First-principles data

Task: estimate the r2SCAN meta-GGA result for P substituting for Se (next to 4 Zn) in HgZn3Se2Te2 (space group P3m1) (1 in 8).
Answer: calculated widest gap near the Fermi level 0.610 eV and calculated gap between filled and empty levels 0.000 eV

Task: estimate the r2SCAN meta-GGA result for MgCd2Hg2Te5 (space group Cm).
Answer: calculated widest gap near the Fermi level 0.753 eV and calculated gap between filled and empty levels 0.753 eV

Task: estimate the HSE06 hybrid DFT result for a neutral P antisite on the As site (next to 4 Ga) in ordered In0.25Ga0.75P0.5As0.5 (space group No. 156) (32-atom host supercell).
Answer: calculated widest gap near the Fermi level 1.440 eV and calculated gap between filled and empty levels 1.440 eV

Task: estimate the HSE06 hybrid DFT result for a neutral Se vacancy defect in CdZn5S3Se3 (space group No. 146) (24-atom host supercell).
Answer: calculated widest gap near the Fermi level 2.109 eV and calculated gap between filled and empty levels 2.109 eV